With transition-state theory on rev-vdW-DF2//r2SCAN+rVV10, we obtain for the reaction O-H* + WF6 → O-WF5* + HF (first ligand exchange) on hydroxylated rutile SnO2(110) with 4.7 terminal OH and 4.7 bridging OH per nm² (1.29 nm² slab cell) (remark: r2SCAN+rVV10 missed its lab check on barriers; sensitive to the slab's thickness; the products lie above the transition state) a decadic logarithm of the rate per available site in 1/s, from the gas phase over the barrier, at 1 Torr and 100 °C of 2.1, a decadic logarithm of the rate per available site in 1/s, from the gas phase over the barrier, at 1 Torr and 200 °C of 1.8, a decadic logarithm of the rate per available site in 1/s, from the gas phase over the barrier, at 1 Torr and 300 °C of 1.7, a decadic logarithm of the rate per available site in 1/s, from the gas phase over the barrier, at 1 Torr and 400 °C of 1.6, a log10[k(100 °C)/s⁻¹], starting from an intermediate of 4.4 and a log10[k(200 °C)/s⁻¹], starting from an intermediate of 6.4.
With transition-state theory on RPBE//r2SCAN+rVV10, we obtain for the reaction SiH4(g) → SiH3* + H* (dissociative adsorption) at the two atoms of one dimer (bare As and bare As) on clean AlAs(001)-c(4×4)β (the dimer is the middle one of its block, 1.28 nm² cell) (remark: r2SCAN+rVV10 missed its lab check on barriers) a decadic logarithm of the rate of passage over the barrier (s⁻¹ per empty site) starting from gas at 1 Torr and 400 °C of -10.0, a decadic logarithm of the rate of passage over the barrier (s⁻¹ per empty site) starting from gas at 1 Torr and 550 °C of -7.5 and a decadic logarithm of the rate of passage over the barrier (s⁻¹ per empty site) starting from gas at 1 Torr and 700 °C of -5.8.
With transition-state theory on HSE06-D3(BJ)//r2SCAN+rVV10 with a CCSD(T) cluster correction, we obtain for the reaction O-Ti(OEt)3* + H2O → O-Ti(OH)(OEt)2* + EtOH (co-reactant's ligand exchange; following O-H* + Ti(OEt)4 → O-Ti(OEt)3* + EtOH; the grafted Ti is bonded to one O of the surface) on α-cristobalite SiO2(101) slab with 4.9 single Si–OH groups per square nanometer of surface (periodic cell with a 1.63 nm² cross section) (remark: r2SCAN+rVV10 missed its lab check on barriers; the products lie above the transition state) a decadic logarithm of the rate of passage over the barrier (s⁻¹ per empty site) starting from gas at 1 Torr and 100 °C of 5.0, a decadic logarithm of the rate of passage over the barrier (s⁻¹ per empty site) starting from gas at 1 Torr and 200 °C of 4.3, a decadic logarithm of the rate of passage over the barrier (s⁻¹ per empty site) starting from gas at 1 Torr and 300 °C of 3.8, a decadic logarithm of the rate of passage over the barrier (s⁻¹ per empty site) starting from gas at 1 Torr and 400 °C of 3.4, a log10 k for the surface reaction of the adsorbed reactant (k in s⁻¹, 100 °C) of 8.2 and a log10 k for the surface reaction of the adsorbed reactant (k in s⁻¹, 200 °C) of 9.1.
With transition-state theory on rev-vdW-DF2//r2SCAN+rVV10, we obtain for the reaction AsH3(g) + Cl* → AsH2* + HCl(g) (exchange with a surface group; the molecule's H atom bonds to the surface group's Cl atom, and the rest of the molecule stays on the surface) at a surface Ga atom on GaP(110) slab, otherwise clean (H* on a neighboring P, 1.25 nm² periodic cell) (remark: not checked against measurements; the barrier may be largely the molecule's release from another site; the products lie above the transition state) a decadic logarithm of the rate of passage over the barrier (s⁻¹ per empty site) starting from gas at 1 Torr and 400 °C of -1.3, a decadic logarithm of the rate of passage over the barrier (s⁻¹ per empty site) starting from gas at 1 Torr and 550 °C of -0.6, a decadic logarithm of the rate of passage over the barrier (s⁻¹ per empty site) starting from gas at 1 Torr and 700 °C of 0.0, a log10 k for the surface reaction of the adsorbed reactant (k in s⁻¹, 400 °C) of 3.8, a log10 k for the surface reaction of the adsorbed reactant (k in s⁻¹, 550 °C) of 5.5 and a log10 k for the surface reaction of the adsorbed reactant (k in s⁻¹, 700 °C) of 6.7.
With transition-state theory on rev-vdW-DF2//r2SCAN+rVV10, we obtain for the reaction InCH3(g) + H* → InH(CH3)* (insertion in a surface bond) at a surface N atom on H-covered InN(000-1) (H on three top atoms in four, 1.30 nm² cell) (remark: not checked against measurements) a decadic logarithm of the rate per available site in 1/s, from the gas phase over the barrier, at 1 Torr and 400 °C of 0.0, a decadic logarithm of the rate per available site in 1/s, from the gas phase over the barrier, at 1 Torr and 550 °C of 0.5, a decadic logarithm of the rate per available site in 1/s, from the gas phase over the barrier, at 1 Torr and 700 °C of 0.9, a log10 k (s⁻¹) for barrier crossing from the adsorbed state, 400 °C of 2.2, a log10 k (s⁻¹) for barrier crossing from the adsorbed state, 550 °C of 4.2 and a log10 k (s⁻¹) for barrier crossing from the adsorbed state, 700 °C of 5.6.
With transition-state theory on r2SCAN+rVV10, we obtain for the reaction O-H* + GeCl4 → O-GeCl3* + HCl (first ligand exchange) on hydroxylated α-Al2O3(0001), with 15.3 bridging OH per nm² (periodic cell with a 1.37 nm² cross section) (remark: this method missed its lab check on barriers) a decadic logarithm of the rate of passage over the barrier (s⁻¹ per empty site) starting from gas at 1 Torr and 100 °C of -0.6, a decadic logarithm of the rate of passage over the barrier (s⁻¹ per empty site) starting from gas at 1 Torr and 200 °C of -0.2, a decadic logarithm of the rate of passage over the barrier (s⁻¹ per empty site) starting from gas at 1 Torr and 300 °C of 0.1, a decadic logarithm of the rate of passage over the barrier (s⁻¹ per empty site) starting from gas at 1 Torr and 400 °C of 0.3, a log10 k for the surface reaction of the adsorbed reactant (k in s⁻¹, 100 °C) of 4.6 and a log10 k for the surface reaction of the adsorbed reactant (k in s⁻¹, 200 °C) of 6.2.
With transition-state theory on ωB97M-V//r2SCAN+rVV10, we obtain for the ligand transfer F* + TiCl4 → Cl* + TiFCl3, which hands Cl to a top Ca atom (originally bonded to 7 F) on CaF2(111) surface (lateral cell area of 1.52 nm²) (remark: r2SCAN+rVV10 missed its lab check on barriers; a higher saddle may lie on the way; the products lie above the transition state) a log10 of the rate in s⁻¹ at which a free site reacts over the barrier with the gas at 1 Torr, 250 °C of 3.3, a log10 of the rate in s⁻¹ at which a free site reacts over the barrier with the gas at 1 Torr, 350 °C of 2.7, a log10 k (k in s⁻¹) at 150 °C, starting from the adsorbed state of 4.1, a log10 k (k in s⁻¹) at 250 °C, starting from the adsorbed state of 5.5 and a log10 k (k in s⁻¹) at 350 °C, starting from the adsorbed state of 6.5.
Calculations on the etch step *TiF + HF(g) → *TiF-F + H (on 1 O) (HF splitting its H-F bond) on fluorinated rutile TiO2(110), with 5.2 terminal F and 5.2 bridging F per nm² (1.15 nm² cell) with transition-state theory on ωB97M-V//r2SCAN+rVV10 (remark: not checked against measurements; sensitive to the slab's thickness; the surface is metastable, as it has a lower form) yield a log10 of the rate in s⁻¹ at which a free site reacts over the barrier with the gas at 1 Torr, 25 °C of -15.9, a log10 of the rate in s⁻¹ at which a free site reacts over the barrier with the gas at 1 Torr, 250 °C of -8.1, a log10 of the rate in s⁻¹ at which a free site reacts over the barrier with the gas at 1 Torr, 600 °C of -4.0, a log10 k (k in s⁻¹) at 25 °C, starting from the adsorbed state of -10.1 and a log10 k (k in s⁻¹) at 250 °C, starting from the adsorbed state of -0.9.
Calculations on the ligand transfer F* + SiHCl(CH3)2 → Cl* + SiHF(CH3)2, which hands Cl to a top Zr atom (originally bonded to 6 F) on a-ZrF4 (lateral cell area of 1.39 nm²) with transition-state theory on r2SCAN+rVV10 (remark: this method missed its lab check on barriers; one site of one small amorphous model) yield a log10 of the rate in s⁻¹ at which a free site reacts over the barrier with the gas at 1 Torr, 150 °C of -0.9, a log10 of the rate in s⁻¹ at which a free site reacts over the barrier with the gas at 1 Torr, 250 °C of -0.7, a log10 of the rate in s⁻¹ at which a free site reacts over the barrier with the gas at 1 Torr, 350 °C of -0.5, a log10 k (k in s⁻¹) at 150 °C, starting from the adsorbed state of 3.3, a log10 k (k in s⁻¹) at 250 °C, starting from the adsorbed state of 5.0 and a log10 k (k in s⁻¹) at 350 °C, starting from the adsorbed state of 6.2.
With transition-state theory on rev-vdW-DF2//r2SCAN+rVV10, we obtain for the etch step (*NH)2(*O)SiF + HCl(g) → (*NH)2SiClF + *OH (HCl breaking the Si-O back bond) on amorphous Si2N2O with NH2, OH and NH surface densities of 1.7, 3.4 and 3.4 nm⁻², respectively (site: Si, initial bonds (Å): F 1.59, O 1.64, N 1.69, N 1.71, bond broken: 1.64 Å, cell area: 1.18 nm²) (remark: r2SCAN+rVV10 missed its lab check on barriers; a higher saddle may lie on the way; its edge-sharing tetrahedra may be unusually reactive; one patch of a glass that a learned potential made; one site of one small amorphous model; the surface is metastable, as it has a lower form) a log base 10 of the number of barrier crossings per second per open site from the gas at 250 °C and 1 Torr of -7.8 and a log base 10 of the number of barrier crossings per second per open site from the gas at 600 °C and 1 Torr of -3.6.
With transition-state theory on HSE06-D3(BJ)//r2SCAN+rVV10, we obtain for the etch step *Y + *OH + HBr(g) → *Y-Br + H2O(g) (HBr turning OH into H2O; once the site has reacted with 1 HBr) on bare (111)-oriented bixbyite Y2O3 surface (periodic slab with a lateral area of 1.94 nm²) (remark: not checked against measurements) a log base 10 of the number of barrier crossings per second per open site from the gas at 25 °C and 1 Torr of 1.5, a log base 10 of the number of barrier crossings per second per open site from the gas at 250 °C and 1 Torr of 2.0, a log base 10 of the number of barrier crossings per second per open site from the gas at 600 °C and 1 Torr of 2.3, a log₁₀ of the surface reaction rate constant k (s⁻¹) from the adsorbed state at 25 °C of 4.7, a log₁₀ of the surface reaction rate constant k (s⁻¹) from the adsorbed state at 250 °C of 7.9 and a log₁₀ of the surface reaction rate constant k (s⁻¹) from the adsorbed state at 600 °C of 9.5.
Calculations on the reaction O-H* + WF6 → O-WF5* + HF (first ligand exchange) on OH-terminated 4H-SiC(0001) (one OH per surface Si) (0.98 nm² slab cell) with transition-state theory on HSE06-D3(BJ)//r2SCAN+rVV10 with a ωB97M-V cluster correction (remark: r2SCAN+rVV10 missed its lab check on barriers; a lower path may exist; on the hexagonally stacked one of this polytype's two terraces) yield a decadic logarithm of the rate per available site in 1/s, from the gas phase over the barrier, at 1 Torr and 100 °C of -8.1, a decadic logarithm of the rate per available site in 1/s, from the gas phase over the barrier, at 1 Torr and 200 °C of -6.5, a decadic logarithm of the rate per available site in 1/s, from the gas phase over the barrier, at 1 Torr and 300 °C of -5.3, a decadic logarithm of the rate per available site in 1/s, from the gas phase over the barrier, at 1 Torr and 400 °C of -4.5, a log10 k (s⁻¹) for barrier crossing from the adsorbed state, 100 °C of -1.0 and a log10 k (s⁻¹) for barrier crossing from the adsorbed state, 200 °C of 1.4.
Calculations on the etch step (*Ge)SiH2Cl + HCl(g) → *GeH + SiH2Cl2(g) (HCl breaking the last Si-Ge back bond) on Ge(111) surface with each topmost Ge atom bonded to one H atom (periodic slab with a lateral area of 1.25 nm²) with transition-state theory on HSE06-D3(BJ)//r2SCAN+rVV10 (remark: r2SCAN+rVV10 missed its lab check on barriers) yield a log base 10 of the number of barrier crossings per second per open site from the gas at 25 °C and 1 Torr of -18.9, a log base 10 of the number of barrier crossings per second per open site from the gas at 250 °C and 1 Torr of -9.7, a log base 10 of the number of barrier crossings per second per open site from the gas at 600 °C and 1 Torr of -4.7, a log₁₀ of the surface reaction rate constant k (s⁻¹) from the adsorbed state at 25 °C of -13.6 and a log₁₀ of the surface reaction rate constant k (s⁻¹) from the adsorbed state at 250 °C of -2.9.
With transition-state theory on r2SCAN+rVV10, we obtain for the reaction PH3(g) → PH2* + H* (dissociative adsorption) at neighbouring atoms of two dimers in one row (bare Ge and bare Ge) on clean Si(001)-(2×1) (2.36 nm² slab cell) (remark: this method missed its lab check on barriers; a state with two lone dangling bonds may have a lower, spin-polarized form) a decadic logarithm of the rate per available site in 1/s, from the gas phase over the barrier, at 1 Torr and 600 °C of 4.7, a decadic logarithm of the rate per available site in 1/s, from the gas phase over the barrier, at 1 Torr and 800 °C of 4.4 and a decadic logarithm of the rate per available site in 1/s, from the gas phase over the barrier, at 1 Torr and 1000 °C of 4.1.
With transition-state theory on ωB97M-V//r2SCAN+rVV10, we obtain for the reaction H2(g) + CH3* → H* + CH4(g) (exchange with a surface group; the molecule's H atom bonds to the surface group's C atom, and the rest of the molecule stays on the surface) at a surface Al atom on otherwise uncovered (110) surface of AlSb (next to an H-covered Sb atom, in-plane cell area 1.61 nm²) (remark: not checked against measurements) a decadic logarithm of the rate per available site in 1/s, from the gas phase over the barrier, at 1 Torr and 400 °C of -7.7, a decadic logarithm of the rate per available site in 1/s, from the gas phase over the barrier, at 1 Torr and 550 °C of -5.7 and a decadic logarithm of the rate per available site in 1/s, from the gas phase over the barrier, at 1 Torr and 700 °C of -4.3.
Calculations on the etch step (*N)2(*NH)SiBr + H2O(g) → (*N)2(*NH)Si(OH) + HBr(g) (H2O replacing Br) on β-phase Si3N4 (0001) surface functionalized with NH2 at 6.0 groups/nm² and NH at 6.0 groups/nm² (periodic slab with a lateral area of 1.50 nm²) with transition-state theory on HSE06-D3(BJ)//r2SCAN+rVV10 with a ωB97M-V cluster correction (remark: r2SCAN+rVV10 missed its lab check on barriers; the saddle may be that of another motion) yield a log base 10 of the number of barrier crossings per second per open site from the gas at 25 °C and 1 Torr of -16.7, a log base 10 of the number of barrier crossings per second per open site from the gas at 250 °C and 1 Torr of -8.0, a log base 10 of the number of barrier crossings per second per open site from the gas at 600 °C and 1 Torr of -3.2, a log₁₀ of the surface reaction rate constant k (s⁻¹) from the adsorbed state at 25 °C of -12.9, a log₁₀ of the surface reaction rate constant k (s⁻¹) from the adsorbed state at 250 °C of -1.3 and a log₁₀ of the surface reaction rate constant k (s⁻¹) from the adsorbed state at 600 °C of 4.9.
With transition-state theory on RPBE//r2SCAN+rVV10, we obtain for the reaction N2H4(g) + H* → N2H3* + H2(g) (exchange with a surface group; the molecule's H atom bonds to the surface group's H atom, and the rest of the molecule stays on the surface) at a surface Ga atom on otherwise uncovered (10-10) surface of GaN (1.32 nm² slab cell) (remark: not checked against measurements) a decadic logarithm of the rate per available site in 1/s, from the gas phase over the barrier, at 1 Torr and 700 °C of -1.8, a decadic logarithm of the rate per available site in 1/s, from the gas phase over the barrier, at 1 Torr and 900 °C of -1.2, a decadic logarithm of the rate per available site in 1/s, from the gas phase over the barrier, at 1 Torr and 1100 °C of -0.8, a log10 k (s⁻¹) for barrier crossing from the adsorbed state, 700 °C of 4.6, a log10 k (s⁻¹) for barrier crossing from the adsorbed state, 900 °C of 6.1 and a log10 k (s⁻¹) for barrier crossing from the adsorbed state, 1100 °C of 7.2.
Calculations on the reaction SnCl2(g) + H* → SnHCl2* (insertion in a surface bond) at a surface Si atom on Si(111):H (periodic cell with a 1.15 nm² cross section) with transition-state theory on rev-vdW-DF2//r2SCAN+rVV10 (remark: not checked against measurements) yield a decadic logarithm of the rate of passage over the barrier (s⁻¹ per empty site) starting from gas at 1 Torr and 400 °C of -6.5, a decadic logarithm of the rate of passage over the barrier (s⁻¹ per empty site) starting from gas at 1 Torr and 600 °C of -4.7, a decadic logarithm of the rate of passage over the barrier (s⁻¹ per empty site) starting from gas at 1 Torr and 800 °C of -3.5, a decadic logarithm of the rate of passage over the barrier (s⁻¹ per empty site) starting from gas at 1 Torr and 1000 °C of -2.6, a log10 k for the surface reaction of the adsorbed reactant (k in s⁻¹, 400 °C) of 1.5 and a log10 k for the surface reaction of the adsorbed reactant (k in s⁻¹, 600 °C) of 3.9.
Calculations on the reaction N-AlH2(NMe3)* + NH3 → N-AlH(NH2)(NMe3)* + H2 (co-reactant's ligand exchange; following N-H* + AlH3(NMe3) → N-AlH2(NMe3)* + H2; the grafted Al is bonded to one N and two NH2 of the surface) on (NH2 + H)/AlN(10-10) at a coverage of one NH2 on each surface Al and one H on each surface N (periodic cell with a 0.93 nm² cross section) with transition-state theory on RPBE//r2SCAN+rVV10 (remark: r2SCAN+rVV10 missed its lab check on barriers) yield a decadic logarithm of the rate of passage over the barrier (s⁻¹ per empty site) starting from gas at 1 Torr and 100 °C of -5.5, a decadic logarithm of the rate of passage over the barrier (s⁻¹ per empty site) starting from gas at 1 Torr and 200 °C of -4.0, a decadic logarithm of the rate of passage over the barrier (s⁻¹ per empty site) starting from gas at 1 Torr and 300 °C of -2.9 and a decadic logarithm of the rate of passage over the barrier (s⁻¹ per empty site) starting from gas at 1 Torr and 400 °C of -2.2.
With transition-state theory on rev-vdW-DF2//r2SCAN+rVV10, we obtain for the ligand transfer F* + AlCl(CH3)2 → CH3* + AlFCl(CH3), which hands CH3 to a top La atom (originally bonded to 9 F; already with 2 CH3 in place of as many F) on LaF3(0001) surface (lateral cell area of 1.33 nm²) (remark: r2SCAN+rVV10 missed its lab check on barriers; a higher saddle may lie on the way; the products lie above the transition state) a log10 of the rate in s⁻¹ at which a free site reacts over the barrier with the gas at 1 Torr, 350 °C of -5.2, a log10 k (k in s⁻¹) at 150 °C, starting from the adsorbed state of -11.8, a log10 k (k in s⁻¹) at 250 °C, starting from the adsorbed state of -7.2 and a log10 k (k in s⁻¹) at 350 °C, starting from the adsorbed state of -4.0.
With transition-state theory on HSE06-D3(BJ)//r2SCAN+rVV10, we obtain for the reaction Si2H6(g) + H* → SiH3* + SiH4(g) (exchange with a surface group; the molecule's Si atom gives one of its own H atoms to the leaving group, and takes the surface's) at a surface Sn atom next to Ge on H-covered Ge(001)-2×1 (2.56 nm² cell) (remark: not checked against measurements) a decadic logarithm of the rate per available site in 1/s, from the gas phase over the barrier, at 1 Torr and 300 °C of -10.0, a decadic logarithm of the rate per available site in 1/s, from the gas phase over the barrier, at 1 Torr and 400 °C of -8.1, a decadic logarithm of the rate per available site in 1/s, from the gas phase over the barrier, at 1 Torr and 500 °C of -6.7, a log10 k (s⁻¹) for barrier crossing from the adsorbed state, 300 °C of -3.5, a log10 k (s⁻¹) for barrier crossing from the adsorbed state, 400 °C of -1.1 and a log10 k (s⁻¹) for barrier crossing from the adsorbed state, 500 °C of 0.7.
Calculations on the ligand transfer F* + SOCl2 → Cl* + SOFCl, which hands Cl to a top In atom (originally bonded to 6 F) on InF3(01-12) surface (lateral cell area of 1.17 nm²) with transition-state theory on RPBE//r2SCAN+rVV10 (remark: r2SCAN+rVV10 missed its lab check on barriers; the barrier may be largely the molecule's release from another site) yield a log10 of the rate in s⁻¹ at which a free site reacts over the barrier with the gas at 1 Torr, 150 °C of -7.3, a log10 of the rate in s⁻¹ at which a free site reacts over the barrier with the gas at 1 Torr, 250 °C of -5.7 and a log10 of the rate in s⁻¹ at which a free site reacts over the barrier with the gas at 1 Torr, 350 °C of -4.5.
Calculations on the ligand transfer F* + NbCl5 → Cl* + NbFCl4, which hands Cl to a top Zr atom (originally bonded to 5 F and 3 O) on fluorinated monoclinic ZrO2(-111), with 18.0 F per nm² (1.33 nm² cell) with transition-state theory on rev-vdW-DF2//r2SCAN+rVV10 (remark: r2SCAN+rVV10 missed its lab check on barriers; a higher saddle may lie on the way; the products lie above the transition state; the starting site has a lower form; the surface is metastable, as it has a lower form) yield a log10 of the rate in s⁻¹ at which a free site reacts over the barrier with the gas at 1 Torr, 150 °C of -0.6, a log10 of the rate in s⁻¹ at which a free site reacts over the barrier with the gas at 1 Torr, 250 °C of -0.6, a log10 of the rate in s⁻¹ at which a free site reacts over the barrier with the gas at 1 Torr, 350 °C of -0.5, a log10 k (k in s⁻¹) at 150 °C, starting from the adsorbed state of 5.9, a log10 k (k in s⁻¹) at 250 °C, starting from the adsorbed state of 7.1 and a log10 k (k in s⁻¹) at 350 °C, starting from the adsorbed state of 7.8.
With transition-state theory on HSE06-D3(BJ)//r2SCAN+rVV10, we obtain for the reaction H2 → H* + H* (dissociative adsorption) on clean GaAs(110) (1.35 nm² slab cell) (remark: r2SCAN+rVV10 missed its lab check on barriers) a decadic logarithm of the rate per available site in 1/s, from the gas phase over the barrier, at 1 Torr and 100 °C of -12.5, a decadic logarithm of the rate per available site in 1/s, from the gas phase over the barrier, at 1 Torr and 200 °C of -9.0, a decadic logarithm of the rate per available site in 1/s, from the gas phase over the barrier, at 1 Torr and 300 °C of -6.8 and a decadic logarithm of the rate per available site in 1/s, from the gas phase over the barrier, at 1 Torr and 400 °C of -5.2.
Calculations on the etch step (*C)3CH + HCl(g) → (*C)3CCl + H2(g) (HCl replacing H) on diamond(111), with one H on each top C atom (0.88 nm² cell) with transition-state theory on r2SCAN+rVV10 (remark: this method missed its lab check on barriers; the saddle may be that of another motion) yield a log base 10 of the number of barrier crossings per second per open site from the gas at 25 °C and 1 Torr of -38.7, a log base 10 of the number of barrier crossings per second per open site from the gas at 250 °C and 1 Torr of -20.0, a log base 10 of the number of barrier crossings per second per open site from the gas at 600 °C and 1 Torr of -9.8, a log₁₀ of the surface reaction rate constant k (s⁻¹) from the adsorbed state at 25 °C of -32.9 and a log₁₀ of the surface reaction rate constant k (s⁻¹) from the adsorbed state at 250 °C of -13.5.
With transition-state theory on r2SCAN+rVV10, we obtain for the reaction O-GaMe2* + H2O2 → O-GaMe(OMe)* + H2O (oxidant's insertion; following O-H* + GaMe3 → O-GaMe2* + CH4; the grafted Ga is bonded to one O and one OH of the surface) on β-phase Ga2O3(010) surface after hydroxylation, with areal densities of 5.8 nm⁻² for terminal OH and 5.8 nm⁻² for bridging OH (1.37 nm² slab cell) (remark: not checked against measurements) a decadic logarithm of the rate per available site in 1/s, from the gas phase over the barrier, at 1 Torr and 200 °C of 2.1, a decadic logarithm of the rate per available site in 1/s, from the gas phase over the barrier, at 1 Torr and 300 °C of 1.8, a decadic logarithm of the rate per available site in 1/s, from the gas phase over the barrier, at 1 Torr and 400 °C of 1.7, a log10 k (s⁻¹) for barrier crossing from the adsorbed state, 100 °C of 0.7, a log10 k (s⁻¹) for barrier crossing from the adsorbed state, 200 °C of 3.2 and a log10 k (s⁻¹) for barrier crossing from the adsorbed state, 300 °C of 4.9.